{"formula": "(101) surface of α-cristobalite SiO2 with 4.9 Q³ silanols per nm²", "case": "reaction In-O-H* + Zr(NMe2)4 → In-O-Zr(NMe2)3* + HNMe2 (next cycle's ligand exchange; following O-H* + InMe3 → O-InMe2* + CH4 and then O-InMe2* + H2O → O-InMe(OH)* + CH4 and then O-InMe(OH)* + H2O → O-In(OH)2* + CH4; the grafted In is bonded to one O and one OH of the surface), simulation cell of area 1.63 nm²", "xc": "HSE06-D3(BJ)//r²SCAN+rVV10", "remark": "not checked against measurements; the starting surface has a lower form", "adsorption energy prior to reaction (negative values indicate binding) [eV]": -2.20, "energy of reaction ΔEr (reactants and products both separated) [eV]": -1.50, "reaction energy at the best site found, after byproduct desorption and relative to the separated reactants [eV]": -1.82, "pre-desorption reaction energy E_rxn (vs. separated reactants) [eV]": -2.88, "E_des of the gas-phase product [eV]": 1.38}
{"formula": "the reaction CHCCCHCHO* + O* → CHCCCHCO* + OH* on Rh(100)", "xc": "harmonic transition-state theory on optB88-vdW//rev-vdW-DF2", "remark": "the same calculation in rev-vdW-DF2 missed its lab check on barriers", "log10 of the site-normalized forward rate constant in s⁻¹ at unit coverages, 200 °C": 0.1, "log10 of the site-normalized forward rate constant in s⁻¹ at unit coverages, 300 °C": 2.3, "log10 of the site-normalized forward rate constant in s⁻¹ at unit coverages, 400 °C": 3.8, "log10 of the reverse rate coefficient in s⁻¹ per surface site at 300 °C, for unit coverages of the reacting species": -1.1}
{"formula": "bare MgO(100) surface", "case": "ligand transfer O* + COF2 → O-COF* + F*, which hands F to a top Mg atom (originally bonded to 5 O), cell area 1.41 nm²", "xc": "rev-vdW-DF2//r²SCAN+rVV10", "remark": "not checked against measurements; a lower path may exist; the saddle may be that of another motion", "activation barrier relative to the adsorbed state [eV]": 0.57, "transition-state energy relative to the separated reactants [eV]": -0.65, "reverse activation energy [eV]": 0.02}
{"formula": "rutile SnO2", "sg": "P42/mnm", "case": "Ga on Sn's site next to Ta on Sn's site, charge +1, spin 1/2, about Cs symmetry, nucleus: Ta with 6 O at 1.90 to 2.06 Å, part of the defect, 4.83 Å from the atom with the most spin", "xc": "r²SCAN on HSE06 geometries", "∫(ρ↑ − ρ↓) dV over the atom's Voronoi cell [electrons]": -0.001}
{"formula": "amorphous oxide of Ga and Zn in the atomic ratio 5:1", "case": "O atom (bonded to 1 Ga and 2 Zn; 3.57 Å from the defect) at an O vacancy (charge +2; the missing O was bonded to 2 Ga and 1 Zn; nearest metals Ga at 2.0 Å, Ga at 2.1 Å, Zn at 2.5 Å, Ga at 3.6 Å and Zn at 3.7 Å)", "xc": "HSE06 on r²SCAN geometries", "remark": "such values missed their lab check; a learned potential made the glass", "electric quadrupole coupling constant C_Q of the O-17 nucleus [MHz]": 5.29}
{"formula": "alpha-aluminum(III) oxide", "case": "Ni in an interstitial position (Ni_i), total magnetic moment 1 μB for q = +1 and 0 μB for q = 0", "xc": "HISS", "remark": "one vibration describes it poorly; such barriers missed their lab check, and real ones can be far lower", "classical electron-capture energy barrier from the crossing of the configuration-coordinate curves, initial charge +1 [eV]": 0.02, "Marcus barrier for electron capture in charge state +1 [eV]": 0.00}
{"formula": "YAG (yttrium aluminium garnet)", "sg": "Ia-3d, #230", "case": "Rh-on-Y substitution (Rh_Y)", "xc": "HSE06 hybrid DFT", "dNN(Rh–O) at q = +2 [Å]": 2.01, "off-center distance of the Rh dopant, charge state +2 [Å]": 0.39, "dNN(Rh–O) at q = +1 [Å]": 2.00, "off-center distance of the Rh dopant, charge state +1 [Å]": 0.49, "dNN(Rh–O) at q = 0 [Å]": 2.08, "off-center distance of the Rh dopant, charge state 0 [Å]": 0.28}
{"formula": "zinc-blende gallium monoarsenide", "case": "Cl in an interstitial position (Cl_i), q = +1, defect density 1×10²⁰ cm⁻³, without phonon-carrier scattering", "xc": "r²SCAN + T-matrix and Boltzmann transport", "remark": "this method missed its lab check on dopants that give free carriers; the defect's scattering is probably a little low; rough, as an atom is too loosely held to be harmonic", "average inverse phonon lifetime due to defects at 0.5 THz [ns⁻¹]": 0.032, "average inverse phonon lifetime due to defects at 1 THz [ns⁻¹]": 2.9, "average inverse phonon lifetime due to defects at 1.5 THz [ns⁻¹]": 15, "average inverse phonon lifetime due to defects at 2 THz [ns⁻¹]": 63, "average inverse phonon lifetime due to defects at 3 THz [ns⁻¹]": 62, "average inverse phonon lifetime due to defects at 4 THz [ns⁻¹]": 30}